A15 Nb3Te by RPBE -> ΔE_H* − ΔE_N* (RPBE) 1.14 eV
tetragonal PmIr2P2 (P4/nmm, tetragonal) by RPBE (remark: −0.35 eV and −0.27 eV on other faces) -> ΔE_H* − ΔE_N* (RPBE) -0.821 eV
Ti2Re (P-3m1) by RPBE (remark: +1.63 eV on another face) -> ΔE_H* − ΔE_N* (RPBE) 1.238 eV